{"compound": "Zr₂Co₂Al", "space_group": "Immm", "method": "DFT (r2SCAN)", "atomic volume [Å³ per atom]": 15.8}
{"compound": "RbZnInAs₂", "space_group": "C2/m", "method": "DFT (r2SCAN)", "theoretical min. direct gap [eV]": 0.789}
{"compound": "Nb₂CN", "space_group": "Cmc2₁", "system": "(110) surface, t_film = 8.2 Å", "method": "r²SCAN+SOC", "remark": "doubtful: it includes the strain energy of another functional's geometry", "surface energy σ [J/m²]": 2.66}
{"compound": "Co3Pt3Ni2", "space_group": "Immm", "method": "EAM (force field)", "lowest zone-centre optic mode frequency (negative when imaginary) [cm-1]": 90.05}
{"compound": "NaTlSbCl₆", "space_group": "P312", "system": "neutral thallium interstitial, 27 atoms/cell", "method": "DFT (r2SCAN)", "maximum host-atom displacement Δr_max [Å]": 0.428}
{"compound": "MoSeTe", "space_group": "P6₃mc", "system": "free-standing 2D crystal, 2-layer", "method": "r²SCAN+D3(BJ)", "cleavage energy [J/m²]": 0.51}
{"compound": "Cs2MoOF5", "system": "(100) film, about 10 Å thick ({110} on the underlying cubic axes), with Br for the outermost F", "method": "hybrid DFT (HSE06)", "valence band maximum below the vacuum level [eV]": 6.40}
{"compound": "Ta₃WMn₂", "system": "(101)-cut slab, ~12 Å thick ({310} of the parent cubic lattice), outermost Mn replaced by Cr", "method": "HISS", "remark": "doubtful: the result may owe much to the strain of another method's geometry", "vacuum work function [eV]": 4.14}
{"compound": "PtAgBi2", "space_group": "P-3m1", "method": "SOGGA", "average DOS within approximately ±0.4 eV of the Fermi level [states/eV per atom]": 0.383}
{"compound": "Hf₂Pd₂Te₇Cl", "space_group": "P-3m1", "system": "intermediate pair", "method": "optB88-vdW", "average DOS within approximately ±0.4 eV of the Fermi level [states/eV per atom]": 0.549}
{"compound": "TaFePt₂", "space_group": "P4/mmm", "system": "neutral tantalum vacancy, 32 atoms/cell", "method": "DFT (r2SCAN)", "average DOS within approximately ±0.4 eV of the Fermi level [states/eV per atom]": 0.613, "spin polarisation of the electronic states near the Fermi level [%]": -20.16, "net magnetic moment of the simulation cell (spin only) [μB]": 14.85, "max. atomic spin moment ms [μB]": 2.882}
{"compound": "LuMoN3", "space_group": "R3c", "method": "DFT (LDA)", "remark": "doubtful: it includes the strain energy of another functional's geometry", "enthalpy of formation [eV/atom]": -1.17}
{"compound": "HfNiAuAl", "space_group": "P-3m1", "method": "hybrid DFT (HSE06)", "theoretical Eg [eV]": 0.00}
{"compound": "1T-PtSe2", "space_group": "P-3m1", "system": "In substituting for Pt, 1 in 9", "method": "rev-vdW-DF2", "average DOS within approximately ±0.4 eV of the Fermi level [states/eV per atom]": 0.313}
{"compound": "CrAu₃", "space_group": "I4/mmm", "system": "neutral gold antisite on the chromium site, 32 atoms/cell", "method": "DFT (PBEsol)", "mean radial displacement of the defect's first coordination shell (positive outward) [Å]": 0.025, "maximum host-atom displacement Δr_max [Å]": 0.043}
{"compound": "TiSTe", "space_group": "P2/m", "system": "sheet, 4 layers", "method": "DFT (LDA)", "cleavage energy [J/m²]": 0.31}